r2SCAN+rVV10 gives Tl2HfBr4F2 (space group C2/m) an electron effective mass of 1.20 m₀.